Ti₆RuZn₅ in Cmmm, orthorhombic by r²SCAN -> C_abs/V of a small sphere in water (400–700 nm) 15 μm²/μm³, C_abs/V of a small sphere in water (700–1350 nm) 3.6 μm²/μm³
La3Pt2Sn3 in Cmcm by r²SCAN -> C_abs/V of a small sphere in water (400–700 nm) 15 μm²/μm³, C_abs/V of a small sphere in water (700–1350 nm) 5.4 μm²/μm³
Mg₇Zn₂In₂ in C2/m, monoclinic by r²SCAN -> C_abs/V of a small sphere in water (400–700 nm) 5.6 μm²/μm³, C_abs/V of a small sphere in water (700–1350 nm) 1.5 μm²/μm³
YSc2Se4 in Cmcm by r²SCAN -> C_abs/V of a small sphere in water (400–700 nm) 2.3 μm²/μm³, C_abs/V of a small sphere in water (700–1350 nm) 10 μm²/μm³
LaW2B6 in Immm by r²SCAN -> C_abs/V of a small sphere in water (400–700 nm) 18 μm²/μm³, C_abs/V of a small sphere in water (700–1350 nm) 5.0 μm²/μm³
La₂NiPd₃Al₄ in P4̄m2, tetragonal by r²SCAN -> C_abs/V of a small sphere in water (400–700 nm) 28 μm²/μm³, C_abs/V of a small sphere in water (700–1350 nm) 5.2 μm²/μm³
HfMoFe4 in F-43m by r²SCAN -> C_abs/V of a small sphere in water (400–700 nm) 11 μm²/μm³, C_abs/V of a small sphere in water (700–1350 nm) 3.2 μm²/μm³
WRh₆Pt in C2/m, monoclinic by r²SCAN -> C_abs/V of a small sphere in water (400–700 nm) 7.6 μm²/μm³, C_abs/V of a small sphere in water (700–1350 nm) 1.9 μm²/μm³
IrBi₂ in P2₁/c, monoclinic by r²SCAN+rVV10 -> C_abs/V of a small sphere in water (400–700 nm) 8.0 μm²/μm³, C_abs/V of a small sphere in water (700–1350 nm) 3.1 μm²/μm³
CaPtGe in Pnma, orthorhombic by r²SCAN -> C_abs/V of a small sphere in water (400–700 nm) 23 μm²/μm³, C_abs/V of a small sphere in water (700–1350 nm) 6.8 μm²/μm³
Hf₄Al₁₁Si in Pmmm, orthorhombic by r²SCAN -> C_abs/V of a small sphere in water (400–700 nm) 11 μm²/μm³, C_abs/V of a small sphere in water (700–1350 nm) 4.3 μm²/μm³
CuCoIrS₄ in Imma, orthorhombic by r²SCAN -> C_abs/V of a small sphere in water (400–700 nm) 12 μm²/μm³, C_abs/V of a small sphere in water (700–1350 nm) 5.7 μm²/μm³
Pd₇Cu₄Ag in C2/m, monoclinic by r²SCAN -> C_abs/V of a small sphere in water (400–700 nm) 19 μm²/μm³, C_abs/V of a small sphere in water (700–1350 nm) 3.9 μm²/μm³
Fe₆RhIr in P4/mmm, tetragonal by r²SCAN -> C_abs/V of a small sphere in water (400–700 nm) 13 μm²/μm³, C_abs/V of a small sphere in water (700–1350 nm) 5.1 μm²/μm³
Ni₇Sn₂GeAs₂ in I4/mmm, tetragonal by r²SCAN -> C_abs/V of a small sphere in water (400–700 nm) 17 μm²/μm³, C_abs/V of a small sphere in water (700–1350 nm) 3.5 μm²/μm³
ScZr₅Ru₄ in P4/mmm, tetragonal by r²SCAN -> C_abs/V of a small sphere in water (400–700 nm) 11 μm²/μm³, C_abs/V of a small sphere in water (700–1350 nm) 4.5 μm²/μm³
Ag₇Ge in Fm3̄m, cubic by r²SCAN -> C_abs/V of a small sphere in water (400–700 nm) 25 μm²/μm³, C_abs/V of a small sphere in water (700–1350 nm) 2.0 μm²/μm³
BaMgAu4In2 in R-3m by r²SCAN -> C_abs/V of a small sphere in water (400–700 nm) 16 μm²/μm³, C_abs/V of a small sphere in water (700–1350 nm) 3.5 μm²/μm³
ScMnGa in Imma by r²SCAN -> C_abs/V of a small sphere in water (400–700 nm) 19 μm²/μm³, C_abs/V of a small sphere in water (700–1350 nm) 6.0 μm²/μm³
HfNbSi in Pnma, orthorhombic by r²SCAN -> C_abs/V of a small sphere in water (400–700 nm) 13 μm²/μm³, C_abs/V of a small sphere in water (700–1350 nm) 4.6 μm²/μm³
VRhGa₂ in Fm3̄m, cubic by r²SCAN -> C_abs/V of a small sphere in water (400–700 nm) 15 μm²/μm³, C_abs/V of a small sphere in water (700–1350 nm) 9.9 μm²/μm³
WRh₃Zn₂ in P4/mmm, tetragonal by r²SCAN -> C_abs/V of a small sphere in water (400–700 nm) 13 μm²/μm³, C_abs/V of a small sphere in water (700–1350 nm) 4.8 μm²/μm³
MgCoAl₄ in Pmma, orthorhombic by r²SCAN -> C_abs/V of a small sphere in water (400–700 nm) 8.5 μm²/μm³, C_abs/V of a small sphere in water (700–1350 nm) 3.8 μm²/μm³
ZrTcSb in I4/mmm, tetragonal by r²SCAN -> C_abs/V of a small sphere in water (400–700 nm) 9.9 μm²/μm³, C_abs/V of a small sphere in water (700–1350 nm) 6.2 μm²/μm³
NiPd₄Al₅ in P4/mmm, tetragonal by r²SCAN -> C_abs/V of a small sphere in water (400–700 nm) 31 μm²/μm³, C_abs/V of a small sphere in water (700–1350 nm) 2.4 μm²/μm³
Sc₂PtAu in Amm2, orthorhombic by r²SCAN -> C_abs/V of a small sphere in water (400–700 nm) 21 μm²/μm³, C_abs/V of a small sphere in water (700–1350 nm) 6.5 μm²/μm³
Ca₂Ni₃PdAs₄ in P4̄m2, tetragonal by r²SCAN -> C_abs/V of a small sphere in water (400–700 nm) 27 μm²/μm³, C_abs/V of a small sphere in water (700–1350 nm) 5.7 μm²/μm³
Y₆GeP₂Se₃ in C2/m, monoclinic by r²SCAN -> C_abs/V of a small sphere in water (400–700 nm) 13 μm²/μm³, C_abs/V of a small sphere in water (700–1350 nm) 15 μm²/μm³
CaLa₂MgCo in P4/mmm, tetragonal by r²SCAN -> C_abs/V of a small sphere in water (400–700 nm) 23 μm²/μm³, C_abs/V of a small sphere in water (700–1350 nm) 6.0 μm²/μm³
Ca2Al3Si4 in Cmc21 by r²SCAN -> C_abs/V of a small sphere in water (400–700 nm) 10 μm²/μm³, C_abs/V of a small sphere in water (700–1350 nm) 3.6 μm²/μm³
YPd₂Ge in Pnma, orthorhombic by r²SCAN -> C_abs/V of a small sphere in water (400–700 nm) 17 μm²/μm³, C_abs/V of a small sphere in water (700–1350 nm) 4.8 μm²/μm³
YMg2Ir in Cmcm by r²SCAN -> C_abs/V of a small sphere in water (400–700 nm) 18 μm²/μm³, C_abs/V of a small sphere in water (700–1350 nm) 7.1 μm²/μm³